Crystal, Case, Method, Remark, Result
a-InGaZnO (In:Ga:Zn = 1:2:1), "In atom (neighbours O at 2.12, 2.15, 2.21, 2.22, 2.27 and 2.27 Å; nearest metal Ga at 2.99 Å; 4.83 Å from the defect) at an O vacancy (charge +1; the missing O was bonded to 2 Ga and 1 Zn; nearest metals Ga at 1.6 Å, Zn at 2.6 Å, Ga at 2.7 Å, Ga at 2.9 Å and Ga at 3.1 Å)", HSE06 on r2SCAN geometries, a learned potential made the glass; this form is never the stable one in HSE06, s contribution to the local spin moment in the PAW sphere 0.002 electrons; p-electron spin moment of the atom within its PAW sphere 0.001 electrons; net spin of d character in the atom's projector augmented-wave sphere 0.001 electrons
amorphous gallium zinc oxide with an atomic Ga:Zn ratio of 1:5, "O atom (neighbours Ga at 1.86 Å (which has 3 O), Zn at 2.01 Å (4 O), Zn at 2.04 Å (4 O), Zn at 2.05 Å (4 O); 2.9 Å from the defect) at an O vacancy (charge +1; the missing O was bonded to 2 Ga and 1 Zn; nearest metals Ga at 1.6 Å, Zn at 2.0 Å, Ga at 2.9 Å, Zn at 3.0 Å and Ga at 3.4 Å)", r²SCAN, a learned potential made the glass; this form is never the stable one in HSE06, s contribution to the local spin moment in the PAW sphere 0.006 electrons; p-electron spin moment of the atom within its PAW sphere 0.058 electrons
low-density amorphous structure of InGaZnO4 at 5.53 grams per cubic centimetre, "Zn atom (neighbours O at 1.87, 1.95 and 2.00 Å; nearest metal In at 3.02 Å; 2.02 Å from the defect) at an O vacancy (charge +1; the missing O was bonded to 2 In, 1 Ga and 1 Zn; nearest metals Ga at 1.7 Å, Zn at 2.0 Å, In at 2.5 Å, In at 2.9 Å and Ga at 3.2 Å)", LAK on r2SCAN geometries, a learned potential made the glass; this form is never the stable one in HSE06, s contribution to the local spin moment in the PAW sphere 0.016 electrons; p-electron spin moment of the atom within its PAW sphere 0.024 electrons; net spin of d character in the atom's projector augmented-wave sphere 0.014 electrons
amorphous In-Ga-Zn oxide (In:Ga:Zn = 4:2:3), "O atom (neighbours Zn at 2.00 Å (which has 4 O), Zn at 2.01 Å (4 O), Zn at 2.05 Å (4 O), In at 2.06 Å (4 O); 2.7 Å from the defect) at an O vacancy (charge +1; the missing O was bonded to 3 In; nearest metals In at 2.1 Å, In at 2.1 Å, In at 2.5 Å, Zn at 2.9 Å and In at 3.3 Å)", LAK on r2SCAN geometries, a learned potential made the glass; it may ionize in a larger cell; this form is never the stable one in HSE06, s contribution to the local spin moment in the PAW sphere 0.010 electrons; p-electron spin moment of the atom within its PAW sphere 0.079 electrons
a-InGaZnO (In:Ga:Zn = 1:1:2), "In atom (neighbours O at 2.04, 2.13, 2.15, 2.19 and 2.23 Å; H at 2.19 Å; nearest metal In at 3.06 Å; 2.19 Å from the defect) at interstitial H (charge 0; as H on metal; nearest metals Zn at 1.7 Å, In at 2.2 Å, Zn at 2.4 Å, Zn at 2.6 Å and Zn at 3.2 Å)", HSE06 on r2SCAN geometries, a learned potential made the glass; the structure isn't a minimum in HSE06; this form is never the stable one in HSE06, s contribution to the local spin moment in the PAW sphere -0.007 electrons; p-electron spin moment of the atom within its PAW sphere -0.001 electrons; net spin of d character in the atom's projector augmented-wave sphere 0.008 electrons
a-InGaZnO (In:Ga:Zn = 2:1:1), "In atom (neighbours O at 2.08, 2.08, 2.18, 2.18 and 2.55 Å; nearest metal Zn at 3.18 Å; 4.01 Å from the defect) at an O vacancy (charge +1; the missing O was bonded to 3 In and 1 Ga; nearest metals In at 1.9 Å, In at 2.0 Å, Ga at 2.4 Å, In at 2.8 Å and Zn at 3.3 Å)", HSE06 on r2SCAN geometries, a learned potential made the glass; it may ionize in a larger cell; this form is never the stable one in HSE06, s contribution to the local spin moment in the PAW sphere 0.003 electrons; p-electron spin moment of the atom within its PAW sphere 0.001 electrons; net spin of d character in the atom's projector augmented-wave sphere 0.000 electrons
amorphous indium gallium oxide with an atomic In:Ga ratio of 1:5, "Ga atom (neighbours O at 1.83, 1.83 and 1.85 Å; nearest metal Ga at 2.84 Å; 1.91 Å from the defect) with the most spin in its sphere at an O vacancy (charge +1; the missing O was bonded to 4 Ga; nearest metals Ga at 1.9 Å, Ga at 2.2 Å, Ga at 2.3 Å, Ga at 2.4 Å and Ga at 3.5 Å)", LAK on r2SCAN geometries, a learned potential made the glass; it may ionize in a larger cell; this form is never the stable one in HSE06, s contribution to the local spin moment in the PAW sphere 0.100 electrons; p-electron spin moment of the atom within its PAW sphere 0.092 electrons; net spin of d character in the atom's projector augmented-wave sphere 0.010 electrons
amorphous gallium zinc oxide with an atomic Ga:Zn ratio of 2:1, "Ga atom (neighbours O at 1.87, 1.91, 1.95 and 2.01 Å; nearest metal Ga at 2.81 Å; 1.75 Å from the defect) with the most spin in its sphere at an O vacancy (charge +1; the missing O was bonded to 3 Ga; nearest metals Ga at 1.8 Å, Ga at 1.9 Å, Ga at 2.7 Å, Ga at 3.4 Å and Zn at 3.4 Å)", r²SCAN, a learned potential made the glass; this form is never the stable one in HSE06, s contribution to the local spin moment in the PAW sphere 0.070 electrons; p-electron spin moment of the atom within its PAW sphere 0.062 electrons; net spin of d character in the atom's projector augmented-wave sphere 0.009 electrons
a-InGaZnO (In:Ga:Zn = 5:1:6), "Zn atom (neighbours O at 1.88, 1.90 and 1.92 Å; nearest metal Zn at 3.00 Å; 2.13 Å from the defect) at an O vacancy (charge +1; the missing O was bonded to 1 In, 1 Ga and 1 Zn; nearest metals Ga at 1.8 Å, Zn at 2.1 Å, In at 2.4 Å, Zn at 3.3 Å and Zn at 3.8 Å)", r²SCAN, a learned potential made the glass; it may ionize in a larger cell; this form is never the stable one in HSE06, s contribution to the local spin moment in the PAW sphere 0.004 electrons; p-electron spin moment of the atom within its PAW sphere 0.010 electrons; net spin of d character in the atom's projector augmented-wave sphere 0.009 electrons
amorphous In-Ga-Zn oxide (In:Ga:Zn = 1:3:2), "Ga atom (neighbours O at 1.84, 1.84 and 1.87 Å; nearest metal Zn at 2.79 Å; 1.93 Å from the defect) with the most spin in its sphere at an O vacancy holding one H (charge 0; as H on metal; the missing O was bonded to 2 Ga and 1 Zn; nearest metals Zn at 1.4 Å, Ga at 1.9 Å, Ga at 2.3 Å, Zn at 3.1 Å and Zn at 3.7 Å)", HSE06 on r2SCAN geometries, a learned potential made the glass; this form is never the stable one in HSE06, s contribution to the local spin moment in the PAW sphere 0.079 electrons; p-electron spin moment of the atom within its PAW sphere 0.116 electrons; net spin of d character in the atom's projector augmented-wave sphere 0.009 electrons
amorphous gallium zinc oxide with an atomic Ga:Zn ratio of 1:2, "Zn atom (neighbours O at 1.88, 1.96 and 1.98 Å; nearest metal Zn at 2.74 Å; 2.07 Å from the defect) at an O vacancy (charge +1; the missing O was bonded to 1 Ga and 2 Zn; nearest metals Ga at 1.8 Å, Zn at 2.1 Å, Zn at 2.3 Å, Zn at 3.2 Å and Ga at 3.4 Å)", r²SCAN, a learned potential made the glass; it may ionize in a larger cell; this form is never the stable one in HSE06, s contribution to the local spin moment in the PAW sphere 0.020 electrons; p-electron spin moment of the atom within its PAW sphere 0.019 electrons; net spin of d character in the atom's projector augmented-wave sphere 0.008 electrons
amorphous In-Ga oxide (In:Ga = 1:2), "O atom (neighbours Ga at 1.86 Å (which has 4 O), Ga at 1.93 Å (5 O), Ga at 1.95 Å (3 O); 4.97 Å from the defect) at an O vacancy (charge +1; the missing O was bonded to 1 In and 2 Ga; nearest metals Ga at 1.7 Å, In at 1.9 Å, Ga at 2.3 Å, In at 2.7 Å and Ga at 3.5 Å)", LAK on r2SCAN geometries, a learned potential made the glass; this form is never the stable one in HSE06, s contribution to the local spin moment in the PAW sphere 0.007 electrons; p-electron spin moment of the atom within its PAW sphere 0.055 electrons
a-InGaZnO (In:Ga:Zn = 3:1:2), "In atom (neighbours O at 2.11, 2.11, 2.14, 2.17 and 2.19 Å; H at 2.40 Å; nearest metal In at 3.16 Å; 2.4 Å from the defect) at interstitial H (charge 0; as H on metal; nearest metals In at 2.4 Å, Zn at 2.7 Å, Zn at 2.8 Å, Zn at 3.0 Å and In at 3.1 Å)", LAK on r2SCAN geometries, a learned potential made the glass; the structure isn't a minimum in HSE06; this form is never the stable one in HSE06, s contribution to the local spin moment in the PAW sphere -0.007 electrons; p-electron spin moment of the atom within its PAW sphere -0.006 electrons; net spin of d character in the atom's projector augmented-wave sphere 0.004 electrons
a-InGaZnO (In:Ga:Zn = 1:1:4), "O atom (neighbours Zn at 1.95 Å (which has 4 O), Zn at 1.98 Å (5 O), Zn at 2.03 Å (5 O), Zn at 2.12 Å (4 O); 2.5 Å from the defect) at interstitial H (charge 0; as H on metal; nearest metals Zn at 1.7 Å, Zn at 2.0 Å, Zn at 3.0 Å, Zn at 3.2 Å and In at 3.3 Å)", HSE06 on r2SCAN geometries, a learned potential made the glass; the structure isn't a minimum in HSE06; this form is never the stable one in HSE06, s contribution to the local spin moment in the PAW sphere 0.005 electrons; p-electron spin moment of the atom within its PAW sphere 0.139 electrons
a-InGaZnO (In:Ga:Zn = 1:4:1), "In atom (neighbours O at 2.03, 2.08, 2.11, 2.13 and 2.16 Å; nearest metal Ga at 2.85 Å; 4.74 Å from the defect) at an O vacancy holding one H (charge 0; as H on metal; the missing O was bonded to 1 In, 1 Ga and 1 Zn; nearest metals Ga at 1.7 Å, In at 1.8 Å, Zn at 2.1 Å, Ga at 3.5 Å and Zn at 3.6 Å)", LAK on r2SCAN geometries, a learned potential made the glass; it may ionize in a larger cell; this form is never the stable one in HSE06, s contribution to the local spin moment in the PAW sphere 0.003 electrons; p-electron spin moment of the atom within its PAW sphere 0.002 electrons; net spin of d character in the atom's projector augmented-wave sphere 0.001 electrons
a-InGaZnO (In:Ga:Zn = 2:1:3), "O atom (neighbours Zn at 2.06 Å (which has 4 O), In at 2.20 Å (5 O), In at 2.24 Å (5 O), In at 2.53 Å (6 O), In at 2.54 Å (6 O); 2.89 Å from the defect) at an O vacancy holding one H (charge 0; as H on metal; the missing O was bonded to 2 In, 1 Ga and 1 Zn; nearest metals In at 1.7 Å, In at 1.8 Å, Ga at 2.5 Å, Zn at 2.6 Å and Zn at 3.2 Å)", r²SCAN, a learned potential made the glass; this form is never the stable one in HSE06, s contribution to the local spin moment in the PAW sphere 0.003 electrons; p-electron spin moment of the atom within its PAW sphere 0.053 electrons
amorphous gallium zinc oxide with an atomic Ga:Zn ratio of 1:1, "O atom (neighbours Ga at 1.87 Å (which has 4 O), Ga at 1.89 Å (3 O), Zn at 1.94 Å (4 O); 3.09 Å from the defect) at an O vacancy (charge +1; the missing O was bonded to 2 Ga and 1 Zn; nearest metals Ga at 1.8 Å, Zn at 2.5 Å, Ga at 2.7 Å, Zn at 3.6 Å and Ga at 3.7 Å)", HSE06 on r2SCAN geometries, a learned potential made the glass; this form is never the stable one in HSE06, s contribution to the local spin moment in the PAW sphere 0.009 electrons; p-electron spin moment of the atom within its PAW sphere 0.043 electrons
a-InGaZnO (In:Ga:Zn = 2:1:2), "O atom (neighbours Ga at 1.86 Å (which has 4 O), Zn at 2.11 Å (4 O), Zn at 2.30 Å (5 O), In at 2.39 Å (6 O); 2.46 Å from the defect) at interstitial H (charge 0; as H on metal; nearest metals Zn at 1.7 Å, Ga at 2.0 Å, In at 2.9 Å, In at 3.0 Å and Ga at 3.2 Å)", LAK on r2SCAN geometries, a learned potential made the glass; the structure isn't a minimum in HSE06; this form is never the stable one in HSE06, s contribution to the local spin moment in the PAW sphere 0.005 electrons; p-electron spin moment of the atom within its PAW sphere 0.145 electrons
a-InGaZnO (In:Ga:Zn = 1:3:6), "In atom (neighbours O at 2.07, 2.10, 2.15, 2.19 and 2.31 Å; nearest metal Ga at 3.18 Å; 5.01 Å from the defect) at an O vacancy (charge +1; the missing O was bonded to 1 Ga and 3 Zn; nearest metals Ga at 1.8 Å, Zn at 1.9 Å, Zn at 2.3 Å, Zn at 2.7 Å and Zn at 3.0 Å)", HSE06 on r2SCAN geometries, a learned potential made the glass; this form is never the stable one in HSE06, s contribution to the local spin moment in the PAW sphere 0.002 electrons; p-electron spin moment of the atom within its PAW sphere 0.001 electrons; net spin of d character in the atom's projector augmented-wave sphere 0.001 electrons
amorphous indium zinc oxide with an atomic In:Zn ratio of 1:1, "O atom (neighbours Zn at 1.93 Å (which has 3 O), In at 2.06 Å (5 O), Zn at 2.08 Å (4 O); 2.64 Å from the defect) at an O vacancy (charge +1; the missing O was bonded to 3 In and 1 Zn; nearest metals Zn at 1.8 Å, In at 2.1 Å, In at 2.1 Å, In at 2.9 Å and In at 3.1 Å)", r²SCAN, a learned potential made the glass; it may ionize in a larger cell; this form is never the stable one in HSE06, s contribution to the local spin moment in the PAW sphere 0.004 electrons; p-electron spin moment of the atom within its PAW sphere 0.069 electrons
amorphous indium zinc oxide with an atomic In:Zn ratio of 1:2, "In atom (neighbours O at 2.08, 2.08, 2.09, 2.15 and 2.35 Å; nearest metal Zn at 3.10 Å; 4.42 Å from the defect) at an O vacancy (charge +1; the missing O was bonded to 4 In; nearest metals In at 1.9 Å, In at 2.1 Å, In at 2.5 Å, Zn at 2.9 Å and In at 2.9 Å)", r²SCAN, a learned potential made the glass; it may ionize in a larger cell; this form is never the stable one in HSE06, s contribution to the local spin moment in the PAW sphere 0.002 electrons; p-electron spin moment of the atom within its PAW sphere 0.000 electrons; net spin of d character in the atom's projector augmented-wave sphere 0.000 electrons
non-crystalline Ga2O3, "Ga atom (neighbours O at 1.82, 1.84, 1.88 and 1.88 Å; nearest metal Ga at 3.11 Å; 4.18 Å from the defect) at an O vacancy (charge +1; the missing O was bonded to 3 Ga; nearest metals Ga at 1.7 Å, Ga at 2.5 Å, Ga at 2.6 Å, Ga at 3.6 Å and Ga at 3.6 Å)", LAK on r2SCAN geometries, a learned potential made the glass; this form is never the stable one in HSE06, s contribution to the local spin moment in the PAW sphere 0.004 electrons; p-electron spin moment of the atom within its PAW sphere 0.003 electrons; net spin of d character in the atom's projector augmented-wave sphere 0.001 electrons